Simulation summary

When CoTb₆Te₂(010) surface (space group Pmc2₁) (top layer Tb, then Te) is calculated with r2SCAN+rVV10, the displacement of surface terbium atoms away from the middle of the slab is -0.28 Å.
We ran r2SCAN+rVV10 on Sr₅As₂OS(110) surface (space group P4/mmm) (top layer half a layer of Sr, then Sr₃As₂OS) and found that its displacement of surface strontium atoms away from the middle of the slab is -0.18 Å.
We ran r²SCAN on pyrite-type ruthenia(111) surface (top layer 3 O, then O) and found that its displacement of surface oxygen atoms away from the middle of the slab is -0.08 Å.
We ran r2SCAN+rVV10 on In₄HgTe₃(010) surface (space group Pmn2₁) (top layer In₂Te₂, then Te) and found that its displacement of surface indium atoms away from the middle of the slab is -0.50 Å and its displacement of surface tellurium atoms away from the middle of the slab is 0.12 Å.
We ran r2SCAN+rVV10 on the (110) surface of Hg4TeS3 (space group Pmn21) (ending in Te over Hg) and found that its displacement of surface tellurium atoms away from the middle of the slab is 0.35 Å.
When monoclinic ferric niobate(011) surface (space group P2/c) (top layer O, then Fe) is calculated with r2SCAN+U, the displacement of surface oxygen atoms away from the middle of the slab is -0.05 Å.
When the (110) surface of TaW (space group Cmmm) (ending in half a plane of W over Ta) is calculated with r²SCAN, the displacement of surface tungsten atoms away from the middle of the slab is -0.31 Å.
When the (001) surface of Rh2TiAl (space group I4/mmm) (ending in half a plane of Rh over TiAl) is calculated with r²SCAN, the displacement of surface rhodium atoms away from the middle of the slab is -0.23 Å.